DFT results

Within r²SCAN+rVV10, the etch step (*Ge)SiBr3 + HBr(g) → *GeH + SiBr4(g) (HBr breaking the last Si-Ge back bond) on H-covered Ge(111) with one adatom bound to each topmost Ge (1.25 nm² cell) is found to have a change in perpendicular dipole moment per cell from the starting surface to the end of the step (positive towards the vacuum, any evolved gas removed) of 0.18 e Å.